First-principles data

MnCoB₂ (No. 26), neutral manganese-on-cobalt antisite defect (MnCo), 32-site supercell, all Δμ = 0 relative to the elemental phases; DFT-HSE06 (remark: doubtful: it includes the strain energy of another functional's geometry); formation energy E_f: -0.01 eV
UNi₅ (No. 216); DFT-PBEsol; mean atomic volume: 12.3 Å3/atom
Zr₂TiO₆ (No. 136), (100) slab, d_slab = 7.1 Å; rigid-ion Morse (force field); γ_surf: 2.29 J m-2
Rb₂CaBr₄ (No. 12); DFT (LDA) (remark: doubtful: it includes the strain energy of another functional's geometry); formation energy: -2.14 eV per atom
Er2Sn2O7 (Fd-3m); DFT-r2SCAN; theoretical widest gap in the density of states around EF: 2.896 eV; theoretical energy separation between the highest filled and lowest empty states: 2.896 eV
SrAl₂TiO₆ (No. 15); AM05 (remark: doubtful: it includes the strain energy of another functional's geometry); formation energy: -3.03 eV per atom
BaAgZn₂Ga (No. 5); MS1; density of states within about 0.4 eV of the Fermi energy: 0.494 states/eV per atom
K₂Sc₂Bi₂Se (No. 139), neutral scandium vacancy (VSc), 35-site supercell; DFT-HSE06 (remark: doubtful: the cell, or its vacuum, may be too small for this result); density of states within about 0.4 eV of the Fermi energy: 0.241 states/eV per atom
Ti₂Ru₃Ga (No. 164), (101̄0) slab, d_slab = 7.4 Å; DFT-r2SCAN; density of states within about 0.2 eV of the Fermi energy: 0.530 states/eV per atom
Cd₃Zn₂S₂Te₃ (No. 44), (100) slab, d_slab = 6.4 Å; DFT-HSE06; γ_surf: 0.30 J m-2
TiZrCN (R3m), neutral C vacancy, 28-atom cell; DFT-PBEsol; density of states within about 0.4 eV of the Fermi energy: 0.308 states/eV per atom
NbCu₂ (No. 191), (101̄0) slab, d_slab = 11.0 Å; DFT-PBEsol; density of states within about 0.2 eV of the Fermi energy: 0.692 states/eV per atom
ZrTiGe₂O₈ (No. 3), palladium-on-germanium substitution (PdGe) (site 1 of 2), 1 out of 4; TM (remark: doubtful: it includes the strain energy of another functional's geometry); substitution energy E_sub: 4.34 eV
Nb2W6Mo3 (C2/m); PET-OMAD-S (machine-learned potential); lowest zone-center optical phonon frequency (negative if imaginary): 57.11 1/cm
Mg₂CuInS₄ (No. 121), (100) slab, d_slab = 5.6 Å; r2SCAN+D4; E_vac − E_CBM: 3.68 eV
ScGe₃ (No. 63), neutral germanium vacancy (VGe) (site 3 of 3), 32-atom supercell, Sc-rich conditions; DFT-r2SCAN; formation energy E_f: 0.69 eV
SrNi₂Ga₂, (101)-cut slab, about 12 Å thick, orientation given in the ordered crystal's axes, with indium in place of the outermost gallium; MS-PBEl (remark: doubtful); density of states within about 0.2 eV of the Fermi energy: 0.536 states/eV per atom
Ca₄Ni (No. 166), zinc-on-nickel substitution (ZnNi), 1 out of 7; BEEF-vdW (remark: doubtful: it includes the strain energy of another functional's geometry); substitution energy E_sub: 0.16 eV
LaAsP (No. 14); DFT-r2SCAN; a: 4.172 angstrom; unit-cell edge length b: 6.859 angstrom; lattice constant c: 10.58 angstrom; theoretical density: 5.592 g/cm3; average nearest-neighbor distance: 2.564 angstrom; β (conventional cell): 106.2 °
ZrIn₂ (No. 141), (001) slab, d_slab = 13.6 Å; DFT-HSE06 (remark: doubtful: it includes the strain energy of another functional's geometry); γ_surf: 1.13 J m-2
Ga₂AlSb₃ (No. 186), (101̄0) slab, d_slab = 7.5 Å; DFT-PBEsol; theoretical lowest direct bandgap: 0.595 eV
LaAu2GaSn (P4/nmm), (100) surface, 4.5 Å film; DFT-r2SCAN; average nearest-neighbor distance: 2.711 angstrom; extent of the slab's atomic coordinates along the surface normal: 3.175 angstrom; minimum nearest-neighbour distance: 2.534 angstrom
Al₇P₄As₃ (No. 146); revTPSS; formation energy: -0.53 eV per atom
Zr2ZnAl (Amm2), (010) surface, 5.0 Å film; DFT-r2SCAN; γ_surf: 1.79 J m-2
Au₄AgCu₂Sn₅ (No. 156), neutral tin vacancy (VSn) (site 4 of 5), 36-site supercell; optPBE-vdW (remark: doubtful); density of states within about 0.4 eV of the Fermi energy: 0.384 states/eV per atom
La₂Ni₂Ga (No. 65); rMS-RPBEl (remark: doubtful: it includes the strain energy of another functional's geometry); formation energy: -0.44 eV per atom
Cu₃Sn (No. 194), ruthenium-on-copper substitution (RuCu), 1 out of 18; r2SCAN+SOC; density of states within about 0.4 eV of the Fermi energy: 0.324 states/eV per atom
SrCa2MgAu4 (R-3m); DFT-r2SCAN; a: 5.022 angstrom; lattice constant c: 26.07 angstrom
FePtNi₄ (No. 10); DFT-PBEsol; bulk modulus B0: 228 GPa
Ge₄SeTe₂S (No. 8); DFT-PBEsol; mean atomic volume: 23.9 Å3/atom
SnSi₂Ge₃ (No. 4), bismuth-on-tin substitution (BiSn), 1 out of 4; MS-PBEl (remark: doubtful: it includes the strain energy of another functional's geometry); substitution energy E_sub: 0.97 eV
Ca₂SnO₄ (No. 55), carbon-on-oxygen substitution (CO) (5-fold site), 1 out of 32; DFT-r2SCAN; a: 5.751 angstrom; unit-cell edge length b: 9.771 angstrom; lattice constant c: 3.278 angstrom; avg. dopant–NN distance: 2.104 angstrom; relative change in volume per atom: 1.073 %